Within PBEsol, a nanosheet of ordered Hg0.5Cd0.5Cl2 is found to have a mean nearest-neighbour distance of 2.640 Å, a vertical height h between the lowest and highest atoms of 2.898 Å, a lattice constant a of 3.855 Å, a lattice parameter b of 6.689 Å and an avg. NN distance at the Hg site (6 neighbors) of 2.675 Å.
Ga4Al2P3Sb3 [Pmm2, no. 25] was studied in HSE06 (remark: doubtful: the step to a band edge, which was taken from another method's bands, may not hold here), where its calculated smallest direct gap equals 0.969 eV.
ordered ZnSe0.5Te0.5 [P-4m2, no. 115] (+1% biaxial strain in the (100) plane) was studied in RPBE, where its energy relative to the unstrained structure equals 1.210 meV atom⁻¹ and its avg. in-plane stress (+ = tension) equals 0.880 GPa.
Within r²SCAN+D3(BJ), SiBr3 [C2/m, no. 12] (+3.38% shear strain between [100] and [010]) is found to have a mean nearest-neighbour distance of 2.202 Å, a minimum first-shell coordination distance d_min of Si of 2.200 Å and a distance from Si to its farthest first-shell neighbor of 2.326 Å.